Calculated properties

clean (100) surface of TiN, reaction SiMe3Cl → C3H8ClSi* + H* (by C-H scission, with the H going to the surface's N; SiMe3Cl = chlorotrimethylsilane), in-plane cell area 1.16 nm² by optB88-vdW//r²SCAN+rVV10 (remark: r2SCAN+rVV10 missed its lab check on barriers; its electronic state is in doubt) -> activation barrier (from the adsorbed state) 1.15 eV, transition-state energy (relative to the separated reactants) 0.44 eV
bare NiAl (110) substrate, N atom (bonded to 2 C and Si) of intact adsorbed SiH(NMe2)3, adsorbed at an areal density of 1.08/nm² by r²SCAN on r²SCAN+rVV10 geometries (remark: at best metastable, as a reacted form is lower) -> Bader charge of N (ground state) -1.56 e
free-standing (-101) slab of monoclinic (P21/c) ZrO2 with 6 cation layers, no adsorbates by r²SCAN+rVV10 (remark: not checked against measurements) -> surface stress along the cell's 5.23 Å edge (positive if tensile) -3.59 N/m, surface stress perpendicular to the cell's 5.23 Å edge (positive if tensile) 1.12 N/m, magnitude of the shear surface stress along the cell's 5.23 Å edge 0.02 N/m
clean (0001) facet of Ru, ethanethiol adsorbed, in-plane cell area 1.01 nm² by r²SCAN+rVV10 -> change in the cell's dipole moment on adsorption (positive if its positive end points outward) 0.63 e Å, change in work function on adsorption -1.14 eV, zero-point correction to the adsorption energy 0.03 eV, harmonic entropy of adsorption (250 °C, 1 bar) -174 J/(mol K)
α-cristobalite SiO2(101) with 4.9 single silanols per nm², etch step (*O)3SiF + HF(g) + H2O(g) → (*O)2SiF2 + *OH + H2O(g) (HF breaking the Si-O back bond, with H2O as the proton's relay), 1.63 nm² cell by HSE06-D3(BJ)//r²SCAN+rVV10 (remark: r2SCAN+rVV10 missed its lab check on barriers; a better way to the gas may need less; a lower path may exist) -> overall barrier (largest rise from any state to a later one, desorption included) 1.48 eV
trisilylamine adsorbed on AlN(0001), with NH2 on three in four of the top Al atoms and NH3 on the rest, molecular adsorption, coverage 1.00 nm⁻² by r²SCAN+rVV10 (remark: the slab has an unscreened polarization field) -> net Bader charge on the adsorbate -0.01 e, vacuum level shift on adsorption 0.21 eV
layer of adsorbed C5H5 on the Co/Si-terminated CoSi(100) slab, slab cell with a surface area of 1.56 nm² by RPBE//rev-vdW-DF2 (remark: not checked against measurements; lies above a mixture of thinner and denser layers in rev-vdW-DF2) -> mean formation energy per adsorbate (3.2 per nm², against CH4(g) and H2(g)) 6.87 eV
Ta60Si15N25 (amorphous), quenched from the melt, no thermal motion by r²SCAN + Kubo-Greenwood on PBEsol geometries (remark: this method missed its lab check on glasses; a learned potential made the glass) -> residual resistivity 203 μΩ cm
low-density amorphous InGaZnO4 (5.53 g/cm³), In atom (neighbours O at 2.10, 2.10, 2.13, 2.18 and 2.21 Å; nearest metal Ga at 2.91 Å; 4.75 Å from the defect) at an O vacancy (charge +1; the missing O was bonded to 2 In and 1 Ga; nearest metals In at 2.0 Å, Ga at 2.0 Å, In at 2.7 Å, Ga at 2.9 Å and Zn at 3.3 Å) by HSE06 on r²SCAN geometries (remark: not checked against measurements; a learned potential made the glass; this method's Ga and In couplings were 30 to 70% too small in two measured radicals; the isotropic part lacks core polarization; this form is never the stable one in HSE06) -> isotropic ¹¹⁵In hyperfine coupling 74.8 MHz, principal ¹¹⁵In hyperfine value (smallest in size) 71.7 MHz, principal ¹¹⁵In hyperfine value (middle in size) 71.7 MHz, principal ¹¹⁵In hyperfine value (largest in size) 80.9 MHz
gas-phase ion-pair formation e⁻ + GeMe2(SiH3) → GeMe2⁺ + SiH3⁻ + e⁻ by CCSD(T)//ωB97X-D3(BJ) (remark: not checked against measurements) -> thermochemical threshold energy at 0 K 8.49 eV
gaseous WFCl2, name: dichlorofluorotungsten by r²SCAN-D4//ωB97X-D3(BJ) (remark: the doublet is spin-contaminated, so the true gap may differ much) -> electronic energy of the doublet relative to the quartet 0.29 eV
product complex of the gas-phase protolysis Al(N(CH3)2)3 + HI → Al(N(CH3)2)2I + HN(CH3)2, calculated as a singlet by r²SCAN-D4//ωB97X-D3(BJ) (remark: not checked against measurements) -> enthalpy at 298 K relative to the separated reactants -193.1 kJ/mol
isolated system of one neutral zirconium atom and one neutral tantalum atom, lowest-energy electronic solution found, vs. two non-interacting atoms by scalar-relativistic LDA (remark: not checked against measurements) -> interaction energy (0.35 Å apart) 9807.5 eV, interaction energy (0.4 Å apart) 6723.3 eV, interaction energy (0.45 Å apart) 4722.3 eV, interaction energy (0.5 Å apart) 3336.5 eV, interaction energy (0.6 Å apart) 1742.4 eV, interaction energy (0.7 Å apart) 985.8 eV
F dopant at the O site of amorphous In-Zn-O with cation ratio In:Zn = 1:3, charge +1, as a fluoride ion, with F bonded to Zn at 1.96 Å, Zn at 2.26 Å, In at 2.34 Å by r2SCAN meta-GGA (remark: a learned potential made the glass) -> highest harmonic wavenumber of the defect's atoms, with the host held 372 cm-1, Bader charge of that F -0.80 e
free-standing HfO2 slab (parent phase: tetragonal P42/nmc, orientation: (101), cation layers: 5), Miller indices referred to a 3.6 × 3.6 × 5.2 Å cell, 4 H2O adsorbed per 45 Å² surface cell on each side by PBEsol on r²SCAN+rVV10 geometries (remark: not checked against measurements) -> energy of the crystal that it was cut from relative to the bulk monoclinic (P21/c) phase 134.8 meV per cation
additional F atom in a-Ru50Ta50, in one cell, at the highest saddle of the easiest endless path, with nearby atoms Ta 2.07, Ta 2.08, Ru 2.18 Å away, without zero-point energy by PBEsol on rescaled r²SCAN geometries (remark: not checked against measurements; a saddle's energy may be too low, if the glass itself settled; for H in metallic glasses such barriers are mostly above the measured ones; a learned potential made the glass) -> activation energy of permeation (per atom, from F2 gas) -0.37 eV, activation energy of diffusion 1.91 eV
C(OH)⁺ formation from gas-phase HOCO (e⁻ + HOCO → C(OH)⁺ + O + 2e⁻), parent molecule: hydroxyformyl radical by B2GP-PLYP-D3(BJ)//ωB97X-D3(BJ) (remark: not checked against measurements) -> thermochemical threshold energy at 0 K 14.58 eV
gaseous RuH(CH3)(tmm)(CO)2, tmm: trimethylenemethane by ωB97X-D3(BJ) (remark: a species has a lower, rearranged form) -> dipole moment 1.89 D
alpha-Al2O3 (R-3c), interstitial O, charge +1, spin 1/2, about C1 symmetry, nucleus: O with 4 Al at 1.87 to 2.03 Å, 3.47 Å from the atom with the most spin by r²SCAN on HSE06 geometries (remark: in a test radical the isotropic part was over 25% off the all-electron value) -> isotropic ¹⁷O hyperfine coupling a -7.46 MHz, axial ¹⁷O hyperfine coupling b (A∥ = a + 2b) -4.41 MHz
Cu (Fm-3m), Nb on a lattice site by r2SCAN meta-GGA -> relaxation volume (216-site supercell) 8.4 Å³, distance from the defect atom to the nearest Cu atom 2.60 Å, Bader charge of the Nb defect atom 1.10 e
bare Si(100), with buckled dimers (p(2×2)) versus methylated amorphous SiO2 (a model of SiOCH), with 2.8 Si-CH3 and 1.4 OH per nm², initial uptake of PH3 with no inhibitor, P_prec = 10 Pa by transition-state theory on HSE06-D3(BJ)//r²SCAN+rVV10 (no better than guessing on published processes) (remark: r2SCAN+rVV10 missed its lab check on sticking probabilities; first steps on ideal surfaces, not a film's selectivity; one patch of a glass that a learned potential made; the limits are for a further step that takes 1 s or no time; the slab may have a lower form; this approach missed its lab check on selectivity; uptake on bare Si may be too low) -> lower limit of log10 of the uptake rate on bare Si over that on SiOCH (400 °C) 20.7, lower limit of log10 of the uptake rate on bare Si over that on SiOCH (500 °C) 16.8, lower limit of log10 of the uptake rate on bare Si over that on SiOCH (600 °C) 13.4, upper limit of log10 of the uptake rate on bare Si over that on SiOCH (400 °C) 22.6, upper limit of log10 of the uptake rate on bare Si over that on SiOCH (500 °C) 20.2, upper limit of log10 of the uptake rate on bare Si over that on SiOCH (600 °C) 18.2
B at the grain boundary of a Σ3 (110) twist bicrystal of bcc Mo, solute coverage of 1.19 nm⁻² by r2SCAN meta-GGA (remark: this method missed its lab check) -> segregation energy from its most stable site in bulk Mo (negative if bound) (most stable site) -1.27 eV
gaseous AlCl3(NH3)⁺, doublet, cation of: amminetrichloroaluminium by ωB97X-D3(BJ) -> zero-point energy 1.209 eV, lowest harmonic wavenumber 80 cm-1, highest harmonic wavenumber 3536 cm-1
amorphous Si3N4 film surface with NH2 and NH site densities of 4.3 and 4.3 nm⁻², respectively, reaction N-H* + Ru(EtCp)2 → N-Ru(EtCp)* + EtCpH (Ru(EtCp)2 = bis(ethylcyclopentadienyl)ruthenium) at a full inhibitor layer of pivalic acid (bound by tBuCOOH + NH2* → C5H9O2* + NH3; 3.4 per nm²), 1.16 nm² supercell, gas pressure 10 Pa by transition-state theory on HSE06-D3(BJ)//r²SCAN+rVV10 (remark: not checked against measurements; a structure isn't fully relaxed; from a constrained structure, not a true saddle; its edge-sharing tetrahedra may be unusually reactive; one patch of a glass that a learned potential made; the final products' energy is unknown; the slab has a lower form; with estimated vibrations) -> log10 of the net rate per site in s⁻¹, ignoring competing reactions (150 °C) -115.3, log10 of the net rate per site in s⁻¹, ignoring competing reactions (250 °C) -93.5, log10 of the net rate per site in s⁻¹, ignoring competing reactions (350 °C) -78.7